crystal & space group & functional & remark & formation energy referenced to the I4/m phases of K$_2$NaLuF$_6$ and Cs$_2$NaLuF$_6$ [meV/atom] \\
\hline
CsKNaLuF$_6$ & I$\bar{4}$, tetragonal & DFT (PBEsol) & doubtful: the cell and its end members may not have kept one structure & 8.330 \\